First-principles data

compound & case & functional & remark & passivation energy with atoms taken from or released to O2 and H2 molecules, E_F at mid-gap of GaAs (negative exothermic) [eV] & reaction energy for defect + H2O → passivated defect + 1/2 H2 (negative if exothermic), Fermi level at midgap of GaAs [eV] \\
\hline
Ga dangling bond (backed by two As and one O) with added OH near the interface of Al2O3 on Ga-terminated GaAs(001) & 0.7 Å into the GaAs from interface 1, the upper cation-terminated (001) face of GaAs against Al2O3 & HSE06 hybrid DFT & one site in one model; the site was built around H, so may be tight; a lower structure may be missing; the passivant also bonds to other atoms; its depth differs with its charge; not checked against measurements & -3.80 & -1.19 \\